r²SCAN gives Pd9Mn7 (#139) a total magnetic moment per atom of 0.3 μ_B/atom.
r²SCAN gives Pt5NiMg4 (#123) a total magnetic moment per atom of 0.1 μ_B/atom.
r2SCAN+U gives TiZnMg30O32 (#123) a total magnetic moment per atom of 0.0 μ_B/atom.
r2SCAN+U gives CrTi5P6O24 (#1) a total magnetic moment per atom of 0.1 μ_B/atom.
r2SCAN+U gives U2O2Cl4F (Cmmm) a total magnetic moment per atom of 0.0 μ_B/atom.
r2SCAN+rVV10 predicts that NbRb2Cl6 (#139) has a total magnetic moment per atom of 0.0 μ_B/atom.
r2SCAN+rVV10 gives TcNaRbCl6 (#163) a total magnetic moment per atom of 0.0 μ_B/atom.
r²SCAN predicts that VNiK2S4 (#70) has a total magnetic moment per atom of 0.1 μ_B/atom.
r²SCAN predicts that RuMnCaP2 (#119) has a total magnetic moment per atom of 0.0 μ_B/atom.
r2SCAN+U gives Ni2MgCuBa2F14 (#2) a total magnetic moment per atom of 0.1 μ_B/atom.
r²SCAN predicts that Al6IrFe5 (#65) has a total magnetic moment per atom of 0.0 μ_B/atom.
r²SCAN gives ReB2-type MnB2 a total magnetic moment per atom of 0.0 μ_B/atom. When MnB2 (AlB2 type, P6/mmm) is measured, the saturation moment per atom is 0.0833 μB (bulk magnetic measurements).
r²SCAN predicts that LaFe4Ga8 (I4/mmm) has a total magnetic moment per atom of 0.0 μ_B/atom.
r²SCAN gives Mn6CaAs4 (#187) a total magnetic moment per atom of 0.0 μ_B/atom.
r2SCAN+U predicts that RbTlUCl6 (P-31c) has a total magnetic moment per atom of 0.2 μ_B/atom.
r²SCAN predicts that CeS2 (#14) has a total magnetic moment per atom of 0.3 μ_B/atom.
r²SCAN predicts that Rh9CoFe2 (#123) has a total magnetic moment per atom of 0.0 μ_B/atom.
r²SCAN predicts that Rh2Pd2Pt3 (C2/m) has a total magnetic moment per atom of 0.5 μ_B/atom.
r2SCAN+U predicts that LaFe12O19 (Cmcm) has a total magnetic moment per atom of 0.7 μ_B/atom.
r2SCAN+U gives Ba2MnAs2O8 (#14) a total magnetic moment per atom of 0.0 μ_B/atom.
r²SCAN gives ScFe6Sn6 (P6/mmm) a total magnetic moment per atom of 0.0 μ_B/atom.
r²SCAN predicts that CsPtP2O8 (#148) has a total magnetic moment per atom of 0.1 μ_B/atom.
r²SCAN gives Ga3CuTi3 (#12) a total magnetic moment per atom of 0.0 μ_B/atom.
r²SCAN predicts that Ag4La5 (#12) has a total magnetic moment per atom of 0.0 μ_B/atom.
r2SCAN+rVV10 predicts that Hg3MnS4 (Pmn21) has a total magnetic moment per atom of 0.0 μ_B/atom.
r²SCAN gives Al5Ni4Fe (#123) a total magnetic moment per atom of 0.0 μ_B/atom.
r2SCAN+rVV10 gives Cr2TaS6 (C2/m) a total magnetic moment per atom of 0.0 μ_B/atom.
r2SCAN+U predicts that MoZrO4 (#12) has a total magnetic moment per atom of 0.0 μ_B/atom.
r²SCAN predicts that ScBa8 (#139) has a total magnetic moment per atom of 0.0 μ_B/atom.
r2SCAN+rVV10 gives NpPbAg2Cl8 (#2) a total magnetic moment per atom of 0.2 μ_B/atom.
r2SCAN+U gives Ni2LiO4 (#74) a total magnetic moment per atom of 0.1 μ_B/atom.
r²SCAN predicts that GaCu2LaSr2O7 (#46) has a total magnetic moment per atom of 0.0 μ_B/atom.